| Crystal | Symmetry | Functional | Volume [Å³/atom] |
|---|---|---|---|
| SnGeSb₂Te₂Se₃ | Cm | PBE | 30.3 |
| MoW₃Pt₆Au₆ | I4mm | MACE-MPA-0 (machine-learned potential) | 16.7 |